Simulation summary

We ran hybrid DFT (HSE06) on AlMnO6Os [P-42_1m] and found that its theoretical band gap is 1.38 eV.
When MgNi5Sc [R3m] is calculated with DFT (r2SCAN), the volume is 12.8 Å³ per atom.